| formula | space group | method | effective mass of electrons [m₀] |
|---|---|---|---|
| Mg$_{3}$IrH$_{5}$ | No. 5 | DFT (r2SCAN) | 0.54 |
| C$_{28}$H$_{32}$N$_{2}$O$_{4}$S$_{4}$ | No. 2 | r2SCAN+rVV10 | 16.00 |
| K$_{3}$Na$_{3}$SnBr$_{8}$ | No. 166 | r2SCAN+rVV10 | 0.77 |
| BaB2Se4 | Cc | r2SCAN+rVV10 | 1.30 |
| lithium aluminum bromide | P-42c, #112 | r2SCAN+rVV10 | 0.42 |
| NaSr$_{3}$FeO$_{6}$ | No. 167 | r2SCAN+U | 5.70 |
| C$_{14}$H$_{4}$N$_{2}$O$_{8}$Zn$_{2}$ | No. 136 | r2SCAN+rVV10 | 42.00 |
| Tl3La3NpS8 | R-3m | r2SCAN+rVV10 | 5.30 |
| RaSr2Po3 | P-3m1 | r2SCAN+rVV10 | 0.37 |
| Ba$_{2}$HfTiO$_{6}$ | No. 225 | DFT (r2SCAN) | 0.82 |
| Ba$_{2}$NpO$_{2}$(PO$_{4}$)$_{2}$ | No. 12 | DFT (r2SCAN) | 10.00 |
| RbHgSe | No. 25 | r2SCAN+rVV10 | 0.52 |